orthorhombic BaZnC2N4 (Pbca), at T = 300 K by DFT-r2SCAN → median mean free path of heat carriers 40 nm, median τ of heat-carrying phonons 17 ps
tetragonal Ga4Zn3IrSr2 (P-4m2) by DFT-r2SCAN → EFG tensor eigenvalue V_zz for Ir -7.23 ×10²¹ V/m², Ir-site field-gradient asymmetry parameter 0.00
orthorhombic NbTiZr (I212121) by DFT-r2SCAN → Zr 4d orbital occupancy per atom 3.0, Zr 4d-band center vs. E_F (occupied states) -1.10 eV, Ti 3d orbital occupancy per atom 2.8, Ti 3d-band center vs. E_F (occupied states) -1.07 eV, Nb 4d orbital occupancy per atom 4.5, Nb 4d-band center vs. E_F (occupied states) -1.53 eV
hexagonal PtNiLa (P-6m2) by r2SCAN + spin-orbit coupling → anisotropy constant K -2.40 MJ/m³, magnetocrystalline anisotropy energy -0.95 meV per magnetic atom
tetragonal Ga2AuHf (P4/mmm) by DFT-r2SCAN → unsigned quadrupole coupling constant (QCC) of Au 243 MHz, highest zero-field quadrupole resonance frequency of the Au nuclei 122 MHz
trigonal ZrHg2S2 (P-3m1) by r2SCAN+rVV10 → EFG tensor eigenvalue V_zz for Hg -1.74 ×10²¹ V/m², Hg-site field-gradient asymmetry parameter 0.00, unsigned quadrupole coupling constant (QCC) of Hg 16.3 MHz, highest zero-field quadrupole resonance frequency of the Hg nuclei 8.14 MHz
tetragonal VFr2Cl5 (P4/mmm) by r2SCAN + spin-orbit coupling → anisotropy constant K -0.044 MJ/m³, magnetocrystalline anisotropy energy -0.075 meV per magnetic atom
MnIrGe2 (Pmmn) by r2SCAN + spin-orbit coupling → m_orb(Mn) for M ∥ b 0.035 μB, m_orb(Ir) for M ∥ b 0.014 μB, manganese orbital moment m_orb for S ∥ a 0.031 μB